Simulation summary

## hydroxylated (101) face of α-cristobalite SiO$_2$ with 4.9 OH nm⁻² present as single silanols, band of the bend of OH bonded to Si (mixed with the Si-O stretch of OH bonded to Si; motion of the slab's own bonds; 3 modes per cell) at the reacting site after the step O-SiMe3* + AlMe3 → O-AlMe2* + SiMe4 (earlier: SiMe3(NMe2) binds at O-H and loses NMe2 as HNMe2), 1.6 nm² cell
rev-vdW-DF2 results
remark: not checked against measurements; the product may have lower forms
out-of-plane IR intensity per cell: 260 km/mol